Simulation summary

[r2SCAN] C1 Pb1 Y3 (Pm-3m), Sb_Pb defect, 1 in 8: length of lattice vector a = 4.904 Å, average of the 12 shortest interatomic distances from the doping site = 3.457 Å, per-atom volume change ΔV/V0 = -0.348 %